DFT results

| compound | symmetry | functional | effective mass of electrons [m_0] |
|---|---|---|---|
| K1 Na2 S2 Sb1 Se2 | Fmm2 | GGA-PBEsol | 0.78 |
| Ag1 Cu1 Hg1 S4 Si1 | I-4 | r²SCAN | 0.17 |
| Cl6 Cs1 Fr2 I3 | C2/m | MS0 | 1.01 |
| Y3Sc2InN6 | Cmmm | SG4 | 0.23 |